| Compound | Symmetry | Case | Functional | Remark | Result |
|---|---|---|---|---|---|
| Co adatom on Co(1 ML)/Ru(0001), pseudomorphic | - | - | transition-state theory on r2SCAN+rVV10 with PBEsol's prefactor | not checked against measurements; the search for paths was incomplete; it's partly embedded in the top layer; the program warned about an electronic state; the added element's arrangement is assumed; the prefactor is assumed, and may be tenfold off | per-path rate constant for adatom exchange with a surface atom at 25 °C 25 s⁻¹; per-path rate constant for adatom exchange with a surface atom at 100 °C 4600 s⁻¹; per-path rate constant for adatom exchange with a surface atom at 250 °C 1.7e+06 s⁻¹; per-path rate constant for adatom exchange with a surface atom at 400 °C 4.7e+07 s⁻¹ |
| hydroxylated monoclinic HfO2(001), with 7.6 bridging OH per nm² | - | F atom (bonded to B, and to Hf of the surface) of intact adsorbed BF3, coverage 0.95 per nm² | r2SCAN ΔSCF on r2SCAN+rVV10 geometries | its lab check passed, but had no case like this | F 1s core-level binding energy (CLBE, from the surface's pre-adsorption vacuum level, aligned to one measured peak) 691.33 eV |
| C-type Y2O3 | - | substitutional Ni impurity at the Y site (Ni_Y), on the Y site with 6 O neighbours at a mean 2.28 Å, net spin 2 μB at charge -1 and 1 μB at charge -2, in a metastable form at charge -2 | r²SCAN | one vibration describes it poorly; such values missed their lab check | S_HR in charge state -1, from the geometry of charge state -2 83; effective phonon energy ħΩ in charge state -1, along the -1/-2 configuration coordinate 21 meV; effective phonon energy ħΩ in charge state -2, along the -1/-2 configuration coordinate 19 meV |
| Sc,H-codoped polar orthorhombic Hf0.5Zr0.5O2 (Pca2₁) with Sc on 3.12% of cation sites and H on 1.56% of anion sites | - | stress-free, one quasi-random Zr16Hf15ScO63H cell, uniform polarization reversal through the tetragonal structure | LDA | the same calculation in r2SCAN+rVV10 missed its lab check; real films switch at far lower fields | E_c,int from the path's maximum slope, forward direction 13.8 MV/cm; intrinsic coercive field for backward switching, from the steepest slope of the energy path 13.6 MV/cm |
| gaseous WCl5(py)⁻ | - | triplet, anion of: pentachloro(pyridine)tungsten | r2SCAN-D4//ωB97X-D3(BJ) | the singlet is spin-contaminated, so the true gap is probably about twice this | E(singlet) − E(triplet) 0.28 eV |
| V2AlC | P63/mmc | Bi on Al's site | RPBE on r2SCAN geometries | not checked against measurements; may not be converged with the cell's size | solution energy of Bi relative to bulk Bi and bulk Al 1.88 eV |
| amorphous InGaZnO4 slab bearing 6.9 OH per square nanometer of surface | - | band of the In-O stretch of OH bonded to Al and In (mixed with the bend of OH bonded to Al and In; the higher in wavenumber of 2 such; one mode per cell) at the reacting site before the step O-H* + O-AlMe2* → (O)2AlMe* + CH4 (earlier: AlMe3 monomer binds at O-H and loses Me as CH4), 1.2 nm² cell | rev-vdW-DF2 | one small patch, and a learned potential made the glass | mean length of the bonds involved in the stretch 2.200 Å |
| amorphous oxide of Ga and Zn in the atomic ratio 2:1 | - | O atom (bonded to 1 Ga and 2 Zn; 2.41 Å from the defect) at an O vacancy (charge 0; the missing O was bonded to 2 Ga and 2 Zn; nearest metals Ga at 1.6 Å, Ga at 1.8 Å, Zn at 2.5 Å, Zn at 2.6 Å and Zn at 2.8 Å) | HSE06 on r2SCAN geometries | such values missed their lab check; a learned potential made the glass | ¹⁷O C_Q 5.60 MHz |
| α-Ga2O3 (R-3c) with Si/(Si+Ga) = 3.12% (1.3×10²¹ cm⁻³) | - | periodic array of neutral dopants, at the undoped r2SCAN lattice, no spin-orbit coupling | LAK on r2SCAN geometries | not checked against measurements | Fermi level relative to the conduction band minimum 1.251 eV |
| amorphous oxide of Ga and Zn in the atomic ratio 1:1 | - | O atom (bonded to 2 Ga and 2 Zn; 3.89 Å from the defect) at interstitial H (charge -1; as a hydroxyl; nearest metals Zn at 2.4 Å, Zn at 2.5 Å, Ga at 2.6 Å, Ga at 2.7 Å and Zn at 2.7 Å) | r²SCAN | such values missed their lab check; a learned potential made the glass; metals trap two of the electrons; includes a lasting rearrangement of the glass | ¹⁷O C_Q 2.41 MHz; quadrupole asymmetry parameter η 0.64 |
| (101) face of α-cristobalite SiO2 carrying 4.9 NH2 per nm² | - | etch step (*O)3Si(NH2) + HCl(g) → (*O)3SiCl + NH3(g) (HCl replacing NH2), 1.63 nm² cell | transition-state theory on rev-vdW-DF2//r2SCAN+rVV10 | r2SCAN+rVV10 missed its lab check on barriers; a higher saddle may lie on the way; a lower path may exist; a proton is already shared or passed in the adsorbed state; the saddle covers only a later part of the step; the surface is metastable, as it has a lower form | log10 of the rate constant in s⁻¹ for reaction from the adsorbed state at 25 °C -8.7; log10 of the rate constant in s⁻¹ for reaction from the adsorbed state at 250 °C 0.8; log10 of the rate constant in s⁻¹ for reaction from the adsorbed state at 600 °C 5.9 |
| amorphous GeSe | - | reaction Ge-Ge + HCl → Ge-Cl + H-Ge of one molecule with one Ge-Ge bond, at one 2.47 Å bond picked as typical, with the attacked Ge bonded to 2 Se and 2 Ge, and the leaving Ge to 2 Se and 2 Ge at angles of 91°, 102° and 151° to the bond | transition-state theory on r2SCAN+rVV10 | not checked against measurements; a learned potential made the glass; may be several orders of magnitude too high; the highest of 2 saddles; a higher saddle may lie on the way; no tunnelling or back reaction | log10(k/s⁻¹) at 25 °C, with the molecule already next to the bond -20.3; log10 per-bond rate (s⁻¹, equilibrated with 1 bar of gas, 25 °C) -21.3 |
| Ti(OMe)4 adsorbed on bare monoclinic ZrO2(-111) | - | coverage 0.75 per nm², intact | HSE06-D3//r2SCAN+rVV10 | not checked against measurements; counts from the monomer, though the vapour can be largely dimers | E_ads (negative for stable adsorption) -3.88 eV |
| amorphous oxide of Ga and Zn in the atomic ratio 5:1 | - | O atom (neighbours Ga at 1.83 Å (which has 4 O), Ga at 1.87 Å (5 O), Zn at 2.07 Å (5 O)), defect-free, quenched sample 2, 1 eV broadening, energy scale calibrated to ZnO's measured peak | r2SCAN with half a core hole | not checked against measurements; a learned potential made the glass | O K-edge absorption cross section at the 1st of 2 peaks 0.99 Mb; O K-edge absorption cross section at the 2nd of 2 peaks 1.57 Mb |
| ordered Hf0.5Zr0.5O2 | Pc | substitutional Ta impurity at the Hf site complexed with a missing O atom (Ta_Hf–v_O), polar orthorhombic phase, Hf and Zr in alternate (001) planes, charge 0, spin 1/2, on the O site with 2 Hf and 2 Zr at a mean 2.19 Å, about C1 symmetry, nucleus: Hf with 7 O at 2.04 to 2.25 Å, 3.51 Å from the atom with the most spin | DD-PBE0 on HSE06 geometries | - | net spin within the atom's Voronoi cell 0.003 electrons |
| cubic BN (F-43m) doped with Si on 1.56% of the B sites (1.3×10²¹ cm⁻³) | - | periodic array of neutral dopants, at the undoped r2SCAN lattice, no spin-orbit coupling | r²SCAN | not checked against measurements | Fermi level relative to the conduction band minimum in the rigid-band model of the undoped host with the same number of electrons 0.480 eV; density of states at E_F with the host bands unperturbed and E_F shifted to give the same electron concentration 4.4e+21 per eV per cm³ |
| orthorhombic TiSi2 | Fddd | I at a vacancy trap on the Ti sublattice | RPBE on rescaled r2SCAN geometries | not checked against measurements; the small cell strains the interstitial, raising its energy | common logarithm of the vacancy content per matrix atom that puts half of the I in I–vacancy complexes at 100 °C -34.3; common logarithm of the vacancy content per matrix atom that puts half of the I in I–vacancy complexes at 400 °C -19.4; common logarithm of the vacancy content per matrix atom that puts half of the I in I–vacancy complexes at 800 °C -12.5 |
| Cl-terminated Ge(001)-(2×1) | - | reaction Si2H6(g) + Cl* → SiH3* + SiH3Cl(g) (exchange with a surface group; the two bonds swap partners) at a surface Ge atom, 2.56 nm² cell | rev-vdW-DF2//r2SCAN+rVV10 | not checked against measurements | adsorption energy before reaction, E(adsorbed) − E(separated) -0.21 eV; energy of the separated products relative to the separated reactants -0.71 eV; energy of the adsorbed products relative to the separated reactants, before desorption -0.76 eV; energy required to desorb the gaseous product 0.05 eV |
| a-In2O3 | - | In atom (with a share of the trapped electrons; neighbours O at 2.14, 2.17 and 2.18 Å; H at 2.08 Å; nearest metal In at 2.85 Å; 1.69 Å from the defect) at an O vacancy holding one H (charge -1; as H on metal; the missing O was bonded to 3 In; nearest metals In at 1.7 Å, In at 1.9 Å, In at 2.2 Å, In at 3.3 Å and In at 3.7 Å) | r2SCAN ΔSCF | not checked against measurements; a learned potential made the glass; the structure isn't a minimum in HSE06; it may ionize in a larger cell; metals trap two of the electrons, and in HSE06 such forms are almost never as stable as charge +1; without the cell's charged background, about 0.2 eV higher per unit of positive charge | ΔBE(In 3d) relative to the In mean in the defect-free film -0.21 eV |
| second intermediate in the aqueous cleavage of the Si-N bond of Si(NH2)2(OH)-NH2 (a cluster model of silicon nitride) by HO2⁻ (keeping its O-O bond) | - | 3 further explicit waters, etchant at 1 mol/L, associative path; at this point: adduct | B3LYP-D4/C-PCM | - | Si-N bond distance (bond to the leaving group) 2.045 Å |
| inward C diffusion at Mo(100) | - | 1.3 C atoms/nm², from its most stable site up to 2.15 Å deep to that 2.15 to 4.3 Å deep | BEEF-vdW on rescaled rev-vdW-DF2 geometries | the same calculation in rev-vdW-DF2 missed its lab check | overall barrier height excluding zero-point energy 1.98 eV |
| bare Rh(111) | - | ordered monolayer of the phosphonic acid C6H7O3P (R-PO(OH)2 → RPO3H* + ½ H2, R = phenyl), 4.02 molecules per nm², 2 per cell | optB88-vdW on rev-vdW-DF2 geometries | not checked against measurements; noisy by about 0.05 eV | bare-substrate work function 5.45 eV |
| dissociation of adsorbed CCHCHCHC to adsorbed CHCHC and CHC on Sc/Si-terminated ScSi(010) (c < a < b setting) | - | - | optB88-vdW//rev-vdW-DF2 | not checked against measurements | reaction energy with each species adsorbed separately 0.50 eV |
| CC(O)CC(CF2)O adsorbed on Al/Cu-terminated η2-CuAl(001) (axes b < c < a) | - | - | optB88-vdW//rev-vdW-DF2 | the same calculation in rev-vdW-DF2 missed its lab check | formation energy relative to CH4(g), H2O(g), HF(g) and H2(g) 7.73 eV |
| gas-phase reaction CH2CHNCCH2 → CH2CNH + C2H2 | - | - | transition-state theory on ωB97M-V//PBE0-D3(BJ) with Lindemann falloff | this method missed its lab check on main-group rates | log10 of the first-order rate constant in s⁻¹ at 300 °C under 100 Pa of N2 -19.0 |
| reaction of HF with Si(GeH3)(SiH3)(OH)–GeH3 (model compound for SiGe) that cleaves the Si–Ge linkage in aqueous solution | - | 3 further explicit waters, etchant at 1 mol/L, associative path | PBE0-D3(BJ)/SMD//B3LYP-D4 | this method missed its lab check | Gibbs free energy of the reactant complex relative to the separated reactants at 25 °C 14.2 kJ mol⁻¹; relative free energy ΔG of the adduct IM1 at 25 °C (separated reactants taken as zero) 58.1 kJ mol⁻¹; ΔG‡(TS2) with respect to the separated reactants for Si–Ge bond scission at 25 °C 77.7 kJ mol⁻¹; Gibbs free energy change at 25 °C from the separated reactants to the second intermediate, with the bond broken and a new group bonded to the central atom 60.3 kJ mol⁻¹; free energy of the third transition state (2 hydrogen transfers) relative to the isolated reactants at 25 °C 60.4 kJ mol⁻¹; G(product complex) − G(separated reactants) at 25 °C -51.4 kJ mol⁻¹ |
| rhombohedral LiTaO3 | R3c | LiNbO3-type structure, in biaxial tension in (0001), equal strains in the plane, free along its normal | RPBE | the structure may change to another form before the highest stress; past the first instability in r2SCAN | average in-plane true stress at 12% biaxial strain 13.0 GPa; average in-plane true stress at 14% biaxial strain 16.3 GPa; average in-plane true stress at 16% biaxial strain 18.6 GPa; average in-plane true stress at 18% biaxial strain 20.0 GPa; average in-plane true stress at 20% biaxial strain 20.5 GPa; average in-plane true stress at 22% biaxial strain 20.1 GPa |
| bare (111)-oriented aluminum surface | - | surface Al atom (bonded to 8 Al, and to O of the adsorbate; 0.2 Å above the adsorbate-free surface's top heavy atom; one of 2 alike) beside intact adsorbed RuO4, coverage 0.91 per nm² | PBEsol ΔSCF on r2SCAN+rVV10 geometries | its lab check passed, but had no case like this; at best metastable, as a reacted form is lower | Al 2p3/2 BE (vs. E_F, one-point calibration to experiment) 72.73 eV; Al 2p3/2 BE shift from the substrate signal 0.09 eV |
| rhombohedral LiNbO3 | R3c | LiNbO3-type structure, in biaxial tension in (11-20), equal strains in the plane, free along its normal | r²SCAN | - | strain energy E_s at biaxial strain ε = 0.8% 0.9 meV per atom; strain energy E_s at biaxial strain ε = 2% 6.0 meV per atom; strain energy E_s at biaxial strain ε = 4% 23.2 meV per atom; strain energy E_s at biaxial strain ε = 6% 49.3 meV per atom |
| GaAs | - | substitutional Mg impurity at the Ga site complexed with a substitutional S impurity at the As site (Mg_Ga–S_As), charge 0, atom: As with 3 Ga at 2.42 to 2.43 Å and 1 Mg at 2.55 Å, 2.5 Å from the defect | r²SCAN | - | net Bader charge on As in the ground state -0.93 e; shift in the QTAIM atomic charge of As from its value in the defect-free crystal -0.26 e |
| GeH4 on hydroxyl-covered rutile SnO2 (110) with μ1-OH and bridging OH densities of 4.7 and 4.7 nm⁻², respectively | - | coverage 0.78 per nm², intact | ωB97M-V//r2SCAN+rVV10 | not checked against measurements; depends on the slab's thickness | E_ads (negative for stable adsorption) -0.27 eV |
| [Ru(C2H4NO2)3] in water | - | octahedral, doublet, ligand bound by 3 amine N and 3 carboxyl O; ligand, in any protonation state: glycinate | ωB97M-V/SMD//B3LYP-D4 with no outer waters | - | smallest Wiberg index between ruthenium and a coordinated carboxyl oxygen 0.40; maximum Ru–O(carboxyl) Wiberg bond index (WBI) 0.46; lowest Ru–N(amino) Wiberg bond order 0.38; highest Wiberg index of the Ru–N(amine) bonds to the ligand 0.41 |